Simulation summary

[DFT-r2SCAN] CrGa2(001) surface (space group P4/mmm): work function = 4.0 eV
[r2SCAN+rVV10] RhSbAs (space group P21/c), (100) surface: work function = 5.0 eV
[r2SCAN+rVV10] Ag5Cd3(112) surface (space group C2/m): work function = 4.5 eV
[DFT-r2SCAN] Co2GaGe2(11-20) surface (space group P-3m1), no spin: work function = 4.8 eV